Simulation summary

| crystal | system | method | remark | result |
|---|---|---|---|---|
| O vacancy near the o-Hf0.5Zr0.5O2(100)/a-Al2O3 interface | 2.1 Å into the orthorhombic Hf0.5Zr0.5O2 from interface 1, total charge +1, reaction: H in the O vacancy → the vacancy + H on a nearby anion | HISS | one path at one site in one model; the end is hardly a minimum; not checked against measurements | reverse barrier 0.03 eV; reaction energy (final less initial state) 3.08 eV |
| Mo2N(001) (β phase, bare surface) | etch step *NH2 + *NH → *N + NH3(g) (NH3 forming from NH2 and a neighbouring NH; once the site has reacted with 3 HCl), 1.44 nm² supercell | r2SCAN+rVV10 | not checked against measurements; its electronic state is in doubt; r2SCAN+rVV10's magnetism here may be an artefact; the initial surface may have a lower form; the surface is metastable, as it has a lower form | reverse barrier (from the adsorbed products) 1.69 eV |